Q: What does r²SCAN+rVV10 give for the etch step (*O)2SiF2 + CH3F(g) → (*O)SiF3 + *OCH3 (CH3F breaking the Si-O back bond) on α-quartz SiO₂(0001) with 9.7 × 10¹⁴ F atoms/cm² (simulation cell of 1.44 nm²)?
A: The zero-point correction to the activation barrier (from the adsorbed state) is -0.03 eV, the zero-point correction to the transition-state energy (relative to the separated reactants) is 0.00 eV, the zero-point correction to the adsorption energy before reaction is 0.04 eV and the zero-point correction to the reaction energy (from the separated reactants to the product) is 0.10 eV.

Task: estimate the r²SCAN+rVV10 result for the reaction H2Se(g) → SeH* + H* (dissociative adsorption) at two bonded surface atoms (bare Si and bare Si) on hydrogen-passivated silicon (110) surface outside the reaction site (A = 1.25 nm² per surface cell).
Answer: zero-point correction to the activation barrier (from the adsorbed state) -0.05 eV, zero-point correction to the transition-state energy (relative to the separated reactants) 0.02 eV, zero-point correction to the adsorption energy before reaction 0.07 eV and zero-point correction to the reaction energy (from the separated reactants to the product) 0.09 eV

Task: estimate the r²SCAN+rVV10 result for the etch step (*Ge)2(*GeH)GeH + HF(g) + H2O(g) → (*Ge)(*GeH)GeHF + *GeH + H2O(g) (HF breaking the Ge-Ge back bond, with H2O as the proton's relay) on H-terminated Ge(100)-(2×1) (one H per dimer atom) (simulation cell of 1.28 nm²).
Answer: zero-point correction to the activation barrier (from the adsorbed state) -0.11 eV, zero-point correction to the transition-state energy (relative to the separated reactants) 0.05 eV, zero-point correction to the co-adsorption energy of both molecules before reaction 0.16 eV and zero-point correction to the reaction energy (from the separated reactants to the separated products) 0.00 eV